Calculated properties

MgMn6GaGe5 (Cm) was studied in DFT-r2SCAN, where its formation energy equals -0.14 eV/atom.
Rb2NaPuO4 (P2/m) was studied in r²SCAN+U, where its energy above hull equals 1 meV/atom and its density equals 6.10 g/cm³.